Computed values

[harmonic transition-state theory on rev-vdW-DF2] CH₃CH(CH₃)O(a) → CH₃C(CH₃)O(a) + H(a) on the Rh(111) facet (remark: this method missed its lab check on barriers): log10 of the forward rate coefficient in s⁻¹ at 200 °C = 7.9, log10 of the forward rate coefficient in s⁻¹ at 300 °C = 8.8, log10 of the forward rate coefficient in s⁻¹ at 400 °C = 9.4, log10 of the reverse rate constant in s⁻¹ at 300 °C, per site at unit coverages = 6.9
[ωB97X-D3(BJ)] gaseous LiH⁻, doublet, anion of: lithium hydride (remark: more diffuse functions might bind the anion more): Hirshfeld partial charge on lithium = -0.54 e, Hirshfeld partial charge on hydrogen = -0.46 e, net Hirshfeld spin population at the Li site = 0.97, net Hirshfeld spin population at the H site = 0.02
[LAK] Lu₅Au₂Te₂ in Cmce, r²SCAN geometry, b < c < a setting (remark: without dispersion, so weakly bound layers or chains may lie too far apart): G/A (ballistic) across (111) = 0.225 ×10¹⁵ S/m²
[LAK on r2SCAN geometries] amorphous phase of In-Ga-Zn-O with 1:2:1 cation stoichiometry, O atom (bonded to 1 In and 2 Ga; 3.60 Å from the defect) at an O vacancy (charge 0; the missing O was bonded to 1 Ga and 3 Zn; nearest metals Zn at 1.5 Å, Zn at 1.6 Å, Zn at 1.6 Å, Ga at 2.7 Å and In at 3.5 Å) (remark: such values missed their lab check; a learned potential made the glass): ¹⁷O NMR quadrupolar coupling parameter C_Q = 4.94 MHz